W substituting for Si at the Σ9 (221)[1-10] symmetric tilt grain boundary in fluorite CoSi2, substituting on the most open Si site, one solute atom per 1.27 nm²; r2SCAN (remark: not checked against measurements); segregation energy E_seg (zero: solute substituting in bulk CoSi₂, negative: bound) -0.17 eV
B replacing Si at the coincidence-lattice interface between Ti(0001) and Si-terminated CoSi₂(111), one impurity atom per 0.86 nm², near-coincidence match of 7:12 surface cells, in-plane rotation 10.9°, misfit accommodated by straining the titanium -2.2% and -2.2%; r2SCAN (remark: not checked against measurements; an idealized interface, with no sites tried inside the Ti; the partner has distorted; may depend strongly on the coverage; the host has moments that may be an artifact; the interface was relaxed in a higher electronic state); energy change on moving the solute from a substitutional site in bulk CoSi₂ to the most stable segregation site -1.66 eV
Ag on the Co site at the CSL interface between Si-terminated CoSi₂(111) and β-Si₃N₄(0001), one impurity atom per 0.49 nm², near-coincidence match of 4:1 surface cells, in-plane rotation 0°, misfit accommodated by straining Si₃N₄ -1.2% and -1.2%; PBEsol (remark: not checked against measurements; an idealized interface, with no sites tried inside the Si3N4; depends on the coverage, as the cell is narrow); energy change on moving the solute from a substitutional site in bulk CoSi₂ to the most stable segregation site -0.87 eV
P substituting for Si at the coincidence CoSi₂–Ta interface (Si-terminated CoSi₂(111), bcc Ta(110)), one impurity atom per 1.22 nm², near-coincidence match of 5:8 surface cells, in-plane rotation 24.7°, misfit accommodated by straining the tantalum 0.5% and -1.5%; PBEsol (remark: not checked against measurements; an idealized interface, with no sites tried inside the Ta); energy change on moving the solute from a substitutional site in bulk CoSi₂ to the most stable segregation site -0.56 eV
Ru substituting for Si at the coincidence interface of Si-terminated CoSi2(111) with Ru(0001), substitutional Si site, distance to interface 0.9 Å, area per solute atom 0.86 nm², surface unit cell ratio 7:13, rotation angle 5.2°, Ru strain 2% and 2%; r2SCAN (remark: not checked against measurements; an idealized interface, with no sites tried inside the Ru); segregation energy E_seg (zero: solute substituting in bulk CoSi₂, negative: bound) 1.20 eV
Sb_Si at the coincidence-site-lattice interface between Si-terminated CoSi₂(111) and N-terminated wurtzite AlN(0001̄), one impurity atom per 1.10 nm², near-coincidence match of 9:13 surface cells, in-plane rotation 13.9°, misfit accommodated by straining AlN 0.7% and 0.7%; r2SCAN (remark: not checked against measurements; an idealized interface, with no sites tried inside the AlN); energy change on moving the solute from a substitutional site in bulk CoSi₂ to the most stable segregation site -1.18 eV
Zr_Si at the CoSi₂(111) (Si-terminated)/TaN(0001) (WC-type, Ta-terminated) coincidence interface, substituting for Si 2.4 Å from the interface plane, one solute atom per 0.86 nm², matched at 7:12 surface cells, rotated by 10.9°, TaN strained by -2.2% and -2.2%; r2SCAN (remark: not checked against measurements; an idealized interface, with no sites tried inside the TaN); segregation energy E_seg (zero: solute substituting in bulk CoSi₂, negative: bound) -1.30 eV
Sb-substituted Si site at the coincidence heterointerface of Si-terminated CoSi₂(111) with two-layer graphene, substitutional solute, most compressed Si site, 1.10 nm² of interface per solute atom, 3:7 commensurate surface cells, in-plane rotation 10.9°, graphene strained 0.1% and 0.1%; r2SCAN+rVV10 (remark: not checked against measurements; an idealized interface, with no sites tried inside the graphene); segregation energy E_seg (zero: solute substituting in bulk CoSi₂, negative: bound) 0.00 eV